hexagonal TiCuGa (P63/mmc)
functional: r2SCAN
avg. Bader vol. (Ti): 11.0 Å3
avg. Bader vol. (Cu): 15.3 Å3
avg. Bader vol. (Ga): 16.8 Å3

tetragonal NiAuGa2Te4 (I-4)
functional: r²SCAN+rVV10
Ni 3d orbital occupancy per atom: 8.9
occupied Ni 3d band centre relative to EF: -1.76 eV
Au 5d orbital occupancy per atom: 9.7
occupied Au 5d band centre relative to EF: -4.31 eV
Ga 4s orbital occupancy per atom: 1.2
occupied Ga 4s band centre relative to EF: -7.46 eV

cubic WTeO6 (Fm-3m)
functional: r2SCAN
avg. Bader vol. (W): 8.4 Å3
avg. Bader vol. (Te): 7.8 Å3
avg. Bader vol. (O): 14.6 Å3

TbZn12 (I4/mmm)
functional: r2SCAN
intraband plasma frequency: 5.90 eV
Fermi velocity vF (rms): 10.8 ×10⁵ m/s
figure of merit ρ0λ: 15.9 ×10⁻¹⁶ Ω m²
minimum plasma frequency: 5.14 eV
largest principal plasma frequency: 7.17 eV
ρ0λ along the best axis: 11.2 ×10⁻¹⁶ Ω m²

orthorhombic Hf2TiIrAu2Al3 (Amm2)
functional: r2SCAN
volume: 17 Å3/atom

trigonal BaCaAl4 (P-3m1)
functional: r2SCAN
nearest-neighbour spacing d(Al–Al): 2.82 Å
closest Ca–Al contact distance: 3.33 Å
closest Ba–Al contact distance: 3.43 Å

monoclinic Na4CdUO6 (C2/m)
functional: r2SCAN
splitting of the top two valence bands: 0.00 eV

orthorhombic Rb2KAgCl4 (Cmcm)
functional: HSE06
computed Eg^dir: 4.62 eV
computed band gap with SOC: 4.59 eV

monoclinic MoNi4Rh (C2/m)
functional: r2SCAN
volume: 12 Å3/atom

rhombohedral Fr2BaP2O6 (R-3m)
functional: r2SCAN
electron density-of-states effective mass: 0.48 m0
300 K effective density of conduction-band states NC: 8.5e+18 per cm³
energy offset of the second conduction band from the first: 0.94 eV
hole mass: 2.3 m0
effective hole mass for density of states calculations: 4.9 m0
300 K effective density of valence-band states NV: 2.7e+20 per cm³

hexagonal YVGe3 (P63/mmc)
functional: r2SCAN
absorption cross section per unit volume of a small sphere in water from 400 to 700 nm: 7.9 μm²/μm³
absorption cross section per unit volume of a small sphere in water from 700 to 1350 nm: 2.5 μm²/μm³

tetragonal VCrNi14 (P4/mmm)
functional: r2SCAN
ρλ along the worst axis: 13.9 ×10⁻¹⁶ Ω m²
spin polarization of the current: 14 %

C10H2Cl4F3NO2 (P-1)
functional: r²SCAN+rVV10 shifted to the HSE06 gap
direct-transition absorption onset at α = 1 × 10⁴ cm⁻¹: 3.63 eV
computed excess of the optical onset over the energy gap: 0.02 eV
direct-transition absorption onset at α = 10 × 10⁴ cm⁻¹: 3.68 eV
direct optical absorption coefficient α at λ = 589 nm: 0.00 per μm
limiting efficiency of a 0.5-micrometre-thick solar cell based on the direct absorption spectrum: 0.8 %

orthorhombic SnF4 (Cmmm)
functional: r²SCAN + SOC
bandgap (r2SCAN, SOC included): 4.31 eV

tetragonal SrCo2Sb2 (I4/mmm)
functional: r2SCAN
L* value: 71
a*: -1
colour coordinate b*: 11
C* (CIELAB color): 11

orthorhombic SrFeF5 (Immm)
functional: r²SCAN+U
ΔEf: -3.3 eV atom⁻¹

EuPdSi (P213)
functional: r2SCAN
Eu local moment: 6.80 μB

K2Cr2US6 (C2/m)
functional: r2SCAN
ΔEf: -1.4 eV atom⁻¹

orthorhombic HfAuSi (Pnma)
functional: r2SCAN
average interband ε₂ between 800 and 2500 nm: 26

Y3RhPt2AlSn2 (Amm2)
functional: r2SCAN
imaginary part of the interband dielectric function at 0.5 eV: 23
imaginary part of the interband dielectric function at 0.75 eV: 12
imaginary part of the interband dielectric function at 1 eV: 15
imaginary part of the interband dielectric function at 1.25 eV: 18
imaginary part of the interband dielectric function at 1.5 eV: 18
imaginary part of the interband dielectric function at 2 eV: 18

YBr4 (C2/m)
functional: r²SCAN+rVV10
distance to the convex hull: 54 meV/atom
E_coh: 3.71 eV atom⁻¹
crystallographic density Dx: 3.39 g/cm³

monoclinic CrP4O11 (P21/c)
functional: HSE06
largest magnitude of the magnetisation integrated over one Cr-centred atomic sphere: 3.17 μB

CrAlGe (Fdd2)
functional: r2SCAN
ρλ along the worst axis: 27.2 ×10⁻¹⁶ Ω m²

tetragonal GdBi2O4Br (P4/mmm)
functional: r2SCAN
⟨μ_spin(Gd)⟩ including induced moments: 7 μB

orthorhombic Y2CoNiGa4 (Amm2)
functional: r2SCAN
elastic stiffness constant C44: 36.1 GPa
elastic stiffness constant C55: 54.3 GPa
elastic stiffness constant C66: 92.9 GPa

tetragonal RbIn(PO4)(OH) (P43212)
functional: r2SCAN
ΔEf: -2.1 eV atom⁻¹

monoclinic Nb3I7Br (Cm)
functional: r²SCAN+rVV10
effective hole mass for density of states calculations: 3.9 m0
300 K effective density of valence-band states NV: 1.9e+20 per cm³
energy separation to the next valence band of the same spin: 0.65 eV

tetragonal Sc4Co3Pd (P4/mmm)
functional: r2SCAN
ρλ along the worst axis: 15.4 ×10⁻¹⁶ Ω m²
spin polarization of the current: 71 %

monoclinic BaLa4Se5 (C2/m)
functional: r²SCAN+rVV10
Vzz at the Ba nucleus: 2.35 ×10²¹ V/m²
EFG asymmetry (Ba): 0.21
magnitude of the Ba quadrupole coupling constant: 13.4 MHz
maximum barium nuclear quadrupole resonance (NQR) frequency: 6.75 MHz

triclinic KCoCrF6 (P-1)
functional: r²SCAN+U
closest Cr–F contact distance: 1.90 Å
closest Co–F contact distance: 1.98 Å
closest K–F contact distance: 2.69 Å

monoclinic C16H9ClF3N3O2 (Pc)
functional: r²SCAN+rVV10
Vzz at the Cl nucleus: 34.8 ×10²¹ V/m²
EFG asymmetry (Cl): 0.14
magnitude of the Cl quadrupole coupling constant: 68.7 MHz
maximum chlorine nuclear quadrupole resonance (NQR) frequency: 34.4 MHz

monoclinic Ba3Au4Al2 (C2/m)
functional: r2SCAN
DOS(EF) (with SOC): 0.49 per eV per atom